{"formula": "reaction MoH2(EtCp)2(g) + 2 (CH3)2NNH2(g) → Mo(s) + 2 CH3NCH2(g) + 6 C2H4(g) + 2 HCN(g)", "xc": "ωB97M(2) with measured sublimation enthalpies", "remark": "the same calculation in ωB97M-V missed its lab check", "reaction enthalpy ΔH at T = 298 K [eV]": 4.99}
{"formula": "reaction Ir(EtCp)(cod)(g) + 9/2 CH3CH2OH(g) → Ir(s) + 9/2 CH3CHO(g) + 15/2 C2H4(g)", "case": "cod: 1,5-cyclooctadiene", "xc": "ωB97M-V with measured sublimation enthalpies", "remark": "this method missed its lab check", "reaction enthalpy ΔH at T = 298 K [eV]": 5.82}
{"formula": "the reaction Ru(acac)2(CO)2(g) + 3 O2(g) → Ru(s) + 12 CO(g) + 7 H2(g)", "case": "acac: acetylacetonate", "xc": "ωB97M-V with measured sublimation enthalpies", "remark": "this method missed its lab check", "reaction enthalpy ΔH at T = 298 K [eV]": -2.06}